First-principles data

| compound | theory | remark | reaction energy with each species adsorbed separately [eV] |
|---|---|---|---|
| reaction Ti(N(CH3)2)Cp(NH)* → Ti(N(CH3)2)CpN* + H* on N/Ti-terminated TiN(100) | r²SCAN+rVV10//rev-vdW-DF2 | this method puts whole depositions too far uphill | 0.81 |